When a neutral missing P atom (site 6 of 6) in MoWTaP3 [Pmm2, no. 25] (48 atoms per supercell, pure elements as reference) is calculated with PBEsol, the defect formation enthalpy ΔH_f is 3.71 eV.
We ran OFR2 on a neutral missing Zn atom (site 3 of 3) in Zn11Ca [I4_1/amd, no. 141] (24-atom supercell, Ca-rich conditions) (remark: doubtful: it includes the strain energy of another functional's geometry) and found that its defect formation enthalpy ΔH_f is 0.63 eV.
When a neutral Ru vacancy in Ba2RuN2 [I4/mmm] (25-atom cell, from the pure elements) is calculated with SCAN+rVV10 (remark: doubtful: it includes the strain energy of another functional's geometry), the defect formation enthalpy ΔH_f is 1.85 eV.
We ran PBEsol on a neutral Al vacancy in CaCu2AlS4 [I-42m] (32-atom cell, from the pure elements) and found that its defect formation enthalpy ΔH_f is 4.69 eV.
When a neutral missing Ir atom in IrYAsO [P4/nmm, no. 129] (32 atoms per supercell, pure elements as reference) is calculated with r2SCAN+SOC (remark: doubtful: it includes the strain energy of another functional's geometry), the defect formation enthalpy ΔH_f is 0.10 eV.
When a neutral Ti-on-Cr antisite in TiTaCr4 [F-43m] (24-atom cell, from the pure elements) is calculated with HSE06 (remark: doubtful: it includes the strain energy of another functional's geometry), the defect formation enthalpy ΔH_f is -0.75 eV.
We ran HSE06 on a neutral missing Pd atom (6-fold site) in In2Pd7Sr3 [C2/m, no. 12] (36 atoms per supercell, pure elements as reference) (remark: doubtful: it includes the strain energy of another functional's geometry) and found that its defect formation enthalpy ΔH_f is 1.89 eV.
We ran r2SCAN-L on neutral interstitial Sc in Sc8N5 [R-3m, no. 166] (52-atom supercell, Sc-rich conditions) (remark: doubtful: it includes the strain energy of another functional's geometry) and found that its defect formation enthalpy ΔH_f is 5.03 eV.
We ran PET-OMat-S (machine-learned potential) on neutral interstitial C in Ta2WTi2C5 [R3m, no. 160] (40 atoms per supercell, pure elements as reference) and found that its defect formation enthalpy ΔH_f is 5.36 eV.
In experiments on C (graphite, P63/mmc), the vacancy formation energy is 7 eV (experimental estimate). When a neutral monovacancy in C [P6/mmm, no. 191] (72 atoms per supercell, pure elements as reference) is calculated with MACE-MPA-0 (machine-learned potential) (remark: doubtful: it includes the strain energy of another functional's geometry), the defect formation enthalpy ΔH_f is 7.07 eV.
When a neutral Te-on-Sn antisite (site 2 of 2) in SnPtS3Te [Cm] (24-atom cell, from the pure elements) is calculated with rVV10, the defect formation enthalpy ΔH_f is 1.45 eV.
When a neutral Al vacancy in Ti2RuAl3 [P63/mmc] (36-atom cell, from the pure elements) is calculated with HSE06 (remark: doubtful: it includes the strain energy of another functional's geometry), the defect formation enthalpy ΔH_f is 2.37 eV.
We ran LDA on a neutral Mo-on-Te antisite (site 4 of 4) in Mo3TiTe8 [Pmm2, no. 25] (24 atoms per supercell, pure elements as reference) (remark: doubtful: it includes the strain energy of another functional's geometry) and found that its defect formation enthalpy ΔH_f is 4.20 eV.
We ran MACE-MPA-0 (machine-learned potential) on neutral interstitial O in RuLa [P6_3/mmc, no. 194] (32 atoms per supercell, pure elements as reference) and found that its defect formation enthalpy ΔH_f is -3.40 eV.
When a neutral missing Cd atom (next to 1 S and 3 Se) in Cd5SSe4 [I-4, no. 82] (30 atoms per supercell, pure elements as reference) is calculated with r2SCAN+D3(BJ)-ATM (remark: doubtful: it includes the strain energy of another functional's geometry), the defect formation enthalpy ΔH_f is 4.14 eV.
When a neutral missing Ga atom (site 1 of 3) in Ga4Au3PdBa2 [P-4m2, no. 115] (30 atoms per supercell, pure elements as reference) is calculated with r2SCAN+SOC (remark: doubtful: it includes the strain energy of another functional's geometry), the defect formation enthalpy ΔH_f is 1.00 eV.
When neutral interstitial H in Ir4LaB4 [P4_2/n, no. 86] (36 atoms per supercell, pure elements as reference) is calculated with PET-OMat-S (machine-learned potential), the defect formation enthalpy ΔH_f is 0.75 eV.
When neutral interstitial Cs in HfCu3Cs2F12 [R-3m, no. 166] (36 atoms per supercell, pure elements as reference) is calculated with r2SCAN+rVV10 (remark: not the ground state; doubtful: it includes the strain energy of another functional's geometry), the defect formation enthalpy ΔH_f is -2.24 eV.
We ran r2SCAN+rVV10 on a neutral missing Cu atom in CuBaPS4 [I-4, no. 82] (28 atoms per supercell, pure elements as reference) and found that its defect formation enthalpy ΔH_f is 0.20 eV.
When a neutral missing Ba atom (4-fold site) in Pt5Ba8 [Amm2, no. 38] (26-atom supercell, Pt-rich conditions) is calculated with MS1 (remark: doubtful: it includes the strain energy of another functional's geometry), the defect formation enthalpy ΔH_f is 0.47 eV.
When a neutral missing Ca atom in InCa3N3 [P6_3/m, no. 176] (28 atoms per supercell, pure elements as reference) is calculated with HSE06 (remark: doubtful: it includes the strain energy of another functional's geometry), the defect formation enthalpy ΔH_f is 4.71 eV.
When a neutral H interstitial in SrNiH6 [R-3m] (32-atom cell, from the pure elements) is calculated with HSE06 (remark: doubtful: it includes the strain energy of another functional's geometry), the defect formation enthalpy ΔH_f is 1.51 eV.
When a neutral Al-on-Au antisite in AlAg7Au3 [P3, no. 143] (33 atoms per supercell, pure elements as reference) is calculated with PBEsol, the defect formation enthalpy ΔH_f is -0.40 eV.
When a neutral As-on-Te antisite in La2AsTe [P4/mmm] (32-atom cell, from the pure elements) is calculated with MACE-MPA-0 (machine-learned potential), the defect formation enthalpy ΔH_f is -0.25 eV.